Simulation summary

Crystal  Symmetry  Case  Functional  Remark  Result
SnPbSi2O8  Cmm2  -  mTASK  -  effective mass of electrons 0.30 m0
Ag2Al2SSe3  C2  -  DFT-PBEsol  -  bulk elastic modulus 48 GPa
CsRbTlInO$_4$  No. 10  -  DFT-PBEsol  -  static dielectric constant κ 14.4
Ca3LaFe4C4  I4mm  -  MACE-MPA-0 (machine-learned potential)  without LO-TO splitting  highest-frequency Γ mode without LO–TO splitting 509 cm-1
BaSrSTe  R3m  -  RPA@r2SCAN  -  E$_f$ -2.24 eV atom⁻¹
EuMoCoP$_2$  No. 119  cell parameters taken from EuFeCoP$_2$  DFT-PBEsol  -  mean density of states in a window of roughly ±0.2 eV centred on E$_F$ 1.156 states/eV per atom; spin polarization P close to the Fermi level 17.96 %; maximum atom-resolved spin moment 6.628 μ_B
Fe$_4$Pd$_6$ZnAg  No. 139  -  LDA (VWN)  -  net magnetic moment μ 1.12 μB per atom
Zn2SiS4  Fd-3m  -  PET-OMat-S (machine-learned potential)  -  bulk elastic modulus 82 GPa
Ga$_3$AlN$_2$P$_2$  No. 8  uniaxial strain ∥ [010]: +0.75%  DFT-r2SCAN  -  strain energy 0.544 meV per atom; uniaxial stress (+ tensile, − compressive) 1.516 GPa
TaAu4  I4/m  -  HISS  -  calculated band gap 0.00 eV
Li$_2$TeI$_6$  No. 148  -  PET-OMat-S+D3(BJ) (machine-learned potential)  -  atomic volume 33.6 Å³ per atom
Li2TlAsBr6  R-3  -  r2SCAN+SOC  -  E$_f$ -1.16 eV atom⁻¹
Sn$_7$Ge$_3$PbSi  No. 156  under an applied pressure of 3 GPa  DFT-r2SCAN  -  unit-cell edge length a 4.369 Å; lattice parameter c 21.44 Å; density 6.016 g cm⁻³; ⟨d$_{NN}$⟩ 2.633 Å; smallest first-neighbour distance of tin 2.609 Å; longest Sn–X distance (X = first-shell neighbor) 2.794 Å
W$_5$Ti$_3$  No. 6  -  PBEsol+SOC  -  mean density of states in a window of roughly ±0.2 eV centred on E$_F$ 0.969 states/eV per atom
CaMg$_3$Sb$_2$N$_6$  No. 1  -  DFT-PBEsol  -  static dielectric constant κ 10.3
PdPt$_3$Al$_8$  No. 221  -  DFT-PBEsol  doubtful  mean density of states in a window of roughly ±0.4 eV centred on E$_F$ 0.343 states/eV per atom